Calculated properties

Formula & Space group & Case & Functional & Remark & Result \\
\hline
zinc-blende ZnSe & F-43m & Zn-site Pt & DD-RSH-CAM & - & ZPL energy for hole capture by the -1 charge state 1.95 eV; reorganization energy for hole capture by the q = -1 defect 0.28 eV; average phonon energy for hole capture in charge state -1 20 meV; lower bound on the Huang–Rhys factor S for hole capture in charge state -1 13.9; classical hole capture barrier from the configuration coordinate diagram (initial charge -1) 2.49 eV; PL peak position for radiative hole capture by the -1 charge state 1.67 eV \\
amorphous In-Zn-O with In:Zn = 1:5 & - & In atom (bonded to 6 O; to 5 O without the defect; 3.38 Å from the defect) at an O vacancy (charge 0; the missing O was bonded to 1 In and 3 Zn; nearest metals Zn at 1.3 Å, Zn at 1.5 Å, Zn at 2.1 Å, In at 2.6 Å and In at 3.4 Å) & r2SCAN meta-GGA & not checked against measurements; a learned potential made the glass; includes a lasting rearrangement of the glass; with the core hole its sign may differ & initial-state indium 1s core-electron binding energy minus its mean value in the film without defects 0.01 eV; In 1s binding energy shift in the initial-state approximation, relative to the same atom without the defect 0.05 eV \\
Al4Sb3As & P-43m & interstitial Fe, an ordered alloy & r2SCAN+rVV10 & - & nearest-neighbor Fe-Al distance (charge state +1) 2.72 Å \\
In-Ga-Zn oxide (amorphous, 1:2:1 metal atomic ratio) & - & O atom (bonded to 1 In, 1 Ga and 2 Zn; 2.87 Å from the defect) at an O vacancy (charge +2; the missing O was bonded to 2 In and 1 Ga; nearest metals Ga at 2.4 Å, In at 2.4 Å, In at 2.4 Å, Zn at 3.0 Å and In at 3.6 Å) & r2SCAN meta-GGA & such values missed their lab check; a learned potential made the glass & ¹⁷O quadrupole coupling constant (C_Q) 3.79 MHz; EFG tensor asymmetry 0.80 \\
Os & P6_3/mmc & Fe replacing Os at the I2 fault, (0001) plane, & r2SCAN meta-GGA & this method missed its lab check & change in fault energy per 1% of sites, estimated for a dilute random solid solution -14.1 mJ/m² \\
Cu(acac) + HI → CuH(acac)I (oxidative addition, gas phase) & - & acac: acetylacetonate & ωB97X-D3(BJ) & a species has a lower, rearranged form; a species is a high-lying triplet, not what would really form & molar reaction entropy ΔrS at T = 298 K and p = 1 bar -116.1 J/(mol K); ΔZPE_rxn -3.6 kJ/mol \\
near-interface regular Si–O bond, a-HfO2 on a-SiO2 & - & 1.3 Å into the amorphous SiO2 from interface 1, total charge 0, reaction: among the atoms of Si-O + NH3, a step that breaks Hf-O, Hf-O, Si-O, Si-N and N-H and forms Si-N and O-H & HSE06 + transition-state theory with a kT/h prefactor & one path at one site in one model; a more direct path may be much lower; may include a change elsewhere in the stack; not checked against measurements & log10(k_forward [s⁻¹]), ZPE included, at 125 °C -4.1; log10(k_forward [s⁻¹]), ZPE included, at 400 °C 3.1; log10 of the ZPE-corrected reverse rate constant in s⁻¹ at 125 °C 0.6; log10 of the ZPE-corrected reverse rate constant in s⁻¹ at 400 °C 5.8 \\
bare monoclinic ZrO2(-111) & - & F atom (in F3S; bonded to S) of reacted SF4 (split into F3S (on O and Zr) and F (on Zr)), coverage 0.75 per nm² & r2SCAN on r2SCAN+rVV10 geometries & other products may be lower & F Bader charge (ground state) -0.66 e; final-state Bader charge of F, including the core-hole charge 0.04 e; number of electrons gained by the adsorbate on core-hole formation from Bader analysis, which overestimates the charge transfer 0.37 \\
Al2O3/As-terminated In0.5Ga0.5As(001) & - & As atom (bonded to 1 H at 1.51 Å, 1 As at 2.44 Å, 1 Ga at 2.50 Å and 1 In at 2.71 Å; bonded to the added H; 1.4 Å into the In0.5Ga0.5As from the interface) at a regular As-As bond with added 2 H (charge +2; 1.1 Å into the In0.5Ga0.5As from the interface) in a stack & r2SCAN ΔSCF on HSE06 geometries & atoms' shifts narrowly missed their lab check; one small model of the interface; the alloy is an ordered stand-in; atoms move off their sites & As 3d core-level shift (CLS) referenced to the same atom in the defect-free cell 1.43 eV \\
reaction Rh(MeCp)(chd)* → Rh(cyclo[CH2CHCHCHCHCH])(MeCp)* + H* on Rh(211) precovered with 7.9 O per nm² & - & 1.78 nm² cell, chd: 1,3-cyclohexadiene & harmonic transition-state theory on rev-vdW-DF2 & this method missed its lab check on clean surfaces' barriers; the layer rearranges into a higher form than its reference, and a lower one may exist; an adsorbate's ring lies on the surface, and has nearly left its metal; the surface itself rearranges; may be too fast, as any rise to the separated fragments isn't counted & log10(kf/s⁻¹) at 200 °C 1.8; log10(kf/s⁻¹) at 300 °C 3.5; log10(kf/s⁻¹) at 400 °C 4.7 \\
GaN & P6_3mc & Ga recoil, wurtzite structure, bonded to 4 N, 192-atom cell at 0 K, kicked about 3° off [000-1], 69° from pointing at a bonded neighbour, on a line that passes 0.2 Å from the N atom 3.2 Å ahead, one trajectory after a recoil of 51.4 eV & r2SCAN meta-GGA & not checked against measurements & excess potential energy ΔE_pot over the pristine lattice at the trajectory's highest-energy snapshot 41.67 eV \\
AbbA CbA structure of the antiparallel (AP) bilayer with MgCl2 above GaS & - & sites lettered from the bottom, anions in capitals, strained to a common lattice & HSE06 on r2SCAN+rVV10 geometries & not checked against measurements & calculated E_gap 3.2 eV \\
a-SiO2 at a surface coverage of 4.1 OH/nm² & - & reaction (O)2GaMe* + H2O → (O)2Ga(OH)* + CH4 (co-reactant's ligand exchange; following O-H* + GaMe3 → O-GaMe2* + CH4 and then O-H* + O-GaMe2* → (O)2GaMe* + CH4; the grafted Ga is bonded to two O of the surface), 1.45 nm² cell & HSE06-D3(BJ)//r2SCAN+rVV10 with a CCSD(T) cluster correction & r2SCAN+rVV10 missed its lab check on barriers; one patch of a glass that a learned potential made & E(TS) − E(adsorbed reactants) 1.90 eV; relative energy of the TS (separated reactants = 0) 0.87 eV; reverse activation energy relative to the adsorbed products 1.62 eV \\
OH-terminated amorphous HfO2 (6.7 OH nm⁻²) & - & band of the bend of OH bonded to two Hf (mixed with the Hf-O stretch of OH bonded to two Hf; the 5th highest in wavenumber of 5 such; 5 modes per cell) at the reacting site after the step O-H* + O-HfCl3* → (O)2HfCl2* + HCl (earlier: HfCl4 binds at O-H and loses Cl as HCl), 1.2 nm² cell & r2SCAN+rVV10 & not checked against measurements; one small patch, and a learned potential made the glass; the product may have lower forms & infrared intensity per cell for polarization perpendicular to the surface 91 km/mol \\
gas-phase dissociative electron attachment e⁻ + PCl2(hmds) → PCl(hmds) + Cl⁻ & - & hmds: bis(trimethylsilyl)amido & PBE0-D3(BJ)//ωB97X-D3(BJ) & not checked against measurements & thermodynamic energy threshold E_thr at 0 K -0.17 eV \\
zinc-blende GaP & F-43m & Hg on Ga's site, charge -1 & r2SCAN meta-GGA & - & q_Bader(P) averaged over 4 atoms 2.5 Å from the defect center -0.70 e; q_Bader(Ga) averaged over 12 atoms 3.9 Å from the defect center 0.80 e \\
reaction SiH3Cl* → SiH3* + Cl* on Si-terminated MnP-type RhSi(011) (axes b < a < c) precovered with 8.8 Cl per nm² & - & 1.58 nm² cell & harmonic transition-state theory on rev-vdW-DF2 & this method missed its lab check on clean surfaces' barriers & log10(kf/s⁻¹) at 200 °C -4.0; log10(kf/s⁻¹) at 300 °C -1.3; log10(kf/s⁻¹) at 400 °C 0.6; log10(k_rev/s⁻¹) at 300 °C, per site at unit coverages -2.2; log10 of the probability of reaction per impinging gas molecule at 300 °C, provided the layer does not block it -14.6 \\
gas-phase dissociation Si(NMe2)2(OiPr)⁺ → Si(NMe2)(OiPr) + NMe2⁺ (rearranged) & - & - & ωB97M-V//ωB97X-D3(BJ) & not checked against measurements & E_diss at 0 K 2.45 eV \\
OsSi & Pm-3m & suspended 0.47 nm diameter [100]-oriented nanowire, 4 atoms per repeat, as Os2Si2, 300 K, current along the wire & RPBE on rescaled r2SCAN geometries & not checked against measurements; run without spin, though it may be magnetic & ballistic conductance 3.94 G₀; ballistic conductance per unit cross-sectional area 1.73 ×10¹⁵ S/m²; conductance per unit cross section relative to bulk in the ballistic limit 3.79; bulk-normalized conductivity (CRTA, same τ as bulk) 1.77 \\
one chlorine atom introduced into the amorphous Ru70Ta30 structure & - & mean over cells & r2SCAN meta-GGA & not checked against measurements; an unconverged hop may be higher; a learned potential made the glass & zero-point energy correction to the activation energy for permeation, Cl2(g) reference 0.02 eV \\
clean Mo(110) surface & - & band of the C-H stretch of CH bonded to two C and two Mo (4 modes per cell) at the reacting site before the step C5H5* + H* → CpH (earlier: CpH dissociates at a bond to H), 1.1 nm² cell & rev-vdW-DF2 & not checked against measurements & infrared intensity per cell for polarization perpendicular to the surface 1.0 km/mol \\
rutile TiO2 & - & Ti-site Pt, charge +2, spin 1, about C1 symmetry, nucleus: Ti with 6 O at 1.81 to 2.14 Å, 2.14 Å from the atom with the most spin, mean of 2 alike & PBEsol on HSE06 geometries & hardly checked against measurements for such a metal & ⁴⁷Ti Fermi contact term a_iso 1.01 MHz; ⁴⁷Ti anisotropic hyperfine coupling b (A∥ = a + 2b) -0.08 MHz \\
single palladium adatom at an A-type step, with its square microfacet, on Au(111) & - & - & DFT (PBEsol) & the same calculation in r2SCAN+rVV10 missed its lab check on metal adatoms & E_ads at the step foot (vs. free atom, negative = bound) -4.021 eV \\
indium dangling bond with two P neighbours and one O neighbour plus an added H atom, near an Al2O3/InP(001) (In-terminated) interface & - & 0.3 Å into the InP from interface 2, the lower cation-terminated (001) face of InP against Al2O3 & HSE06 hybrid DFT & one site in one model; the defect moves or rebonds away from this site; a lower structure may be missing; not checked against measurements & ΔE_rxn for passivation at EF = (EC + EV)/2 of InP (molecular H2 reservoir, negative = exothermic) 0.59 eV \\
dissociation of adsorbed NH3 into NH2* and H* on Ru(0001) bearing 1.3 hexafluoroacetylacetonate per nm² & - & 1.59 nm² cell, hfac: hexafluoroacetylacetonate & harmonic transition-state theory on rev-vdW-DF2 & this method missed its lab check on clean surfaces' barriers & log10(kf/s⁻¹) at 200 °C -0.5; log10(kf/s⁻¹) at 300 °C 2.0; log10(kf/s⁻¹) at 400 °C 3.8; log10(k_rev/s⁻¹) at 300 °C, per site at unit coverages 2.8 \\
zinc-doped γ-InSe, R3m, with Zn substituting for 6.25% of the In atoms (1.1×10²¹ /cm³) & - & bulk layered crystal, periodic array of neutral dopants, site beside 3 Se and 1 In (in its layer's lower half, along z), at the undoped r2SCAN+rVV10 lattice, site symmetry 3m, no spin-orbit coupling & TASK on r2SCAN+rVV10 geometries & the same calculation in HSE06 missed its lab check; another form is close in energy, and other methods may prefer it & calculated energy gap change due to doping, between the band edges of host character -0.114 eV \\
Al8SbAs7 & F-43m & Au on Al's site, an ordered alloy, on the 16e site with 3 As + 1 Sb neighbours at a mean 2.49 Å & DD-RSH-CAM & spin-orbit coupling matters here, and is left out; may be too deep; less sure for a partly filled d or f shell & trap level Et − Ev (0/1−) 0.64 eV; trap depth Ec − Et (0/1−) 1.15 eV \\
the reaction PF3* → PF2* + F* on Ni/Si-terminated NiSi(010) (axes b < a < c) & - & - & rev-vdW-DF2 & - & length of the breaking P-F bond in the transition state 1.92 Å; transition-state imaginary-mode wavenumber with immobile slab atoms, sign dropped 168 cm^-1; q_Bader(ads) at the TS -0.42 e; ZPE correction to Ea,fwd -0.04 eV \\
W(110) covered by half a monolayer of O in 3-fold hollow sites with (2×1) periodicity & - & band of the W-O stretch of O bonded to Hf and three W (the 2nd highest in wavenumber of 3 such; one mode per cell) at the reacting site after the step HfCl4 → HfCl3* + Cl*, 1.1 nm² cell & rev-vdW-DF2 & such values missed their lab check in r2SCAN+rVV10; the product may have lower forms & ν̃_harm 512 cm^-1 \\
(100) surface of Si0.5Ge0.5 with each dimer capped by OH at silicon and H at germanium, the groups alternating sides along the row & - & surface O atom (bonded to Si, and to Zr of the adsorbate; level with the adsorbate-free surface's top heavy atom) beside reacted Zr(NMe2)4 (turned into C8H25N4Zr (with H from the slab, on O)), coverage 0.82 per nm² & PBEsol ΔSCF on r2SCAN+rVV10 geometries & its lab check passed, but had no case like this; one random arrangement of the alloy; other products may be lower & binding energy Eb of the oxygen 1s level with respect to the vacuum level of the surface without adsorbates (calibrated to one measured line) 534.71 eV \\
excess W atom in non-crystalline GeS2 & - & charge +1, Fermi level at mid-gap, mean over cells' lowest sites & PBEsol on r2SCAN geometries & not checked against measurements; a learned potential made the glass; charge or spin leaves the guest in some cells; the guest binds to a flaw of the glass in some cells; an electronic state is unsure & solution energy with respect to elemental bulk W -0.46 eV; dissolution energy with respect to a free W atom -9.60 eV \\
AlH3(N(CH3)3)* decomposition to AlH3* and N(CH3)3* over Pt(111) & - & - & r2SCAN+rVV10//rev-vdW-DF2 & this method puts whole depositions too far uphill & ΔrE for separately adsorbed species -3.71 eV \\